Computed values

* Ta2NbSi in Ama2, +1% biaxial strain in the (010) plane: OFR2 average volume per atom 16.5 A^3/atom